DFT results

| Crystal | Symmetry | Functional | Shear modulus [GPa] | Young's modulus [GPa] |
|---|---|---|---|---|
| Ag2VO(P2O7) | P21/c | r2SCAN+U | 28 | 75 |
| Pd7Te | Fm-3m | r²SCAN | 26 | 73 |
| FeGaO3 | C2/m, monoclinic | r2SCAN+U | 68 | 181 |
| Cs3SrPtBi | Pmn2_1, orthorhombic | r²SCAN | 8 | 20 |